## H2SiO2 (P4_332)
G0W0 from r2SCAN results
theoretical minimum direct gap minus fundamental gap from G0W0, excluding exciton binding: 0.00 eV

## tetragonal potassium azide (I4/mcm)
G0W0 from r2SCAN results
theoretical minimum direct gap minus fundamental gap from G0W0, excluding exciton binding: 0.00 eV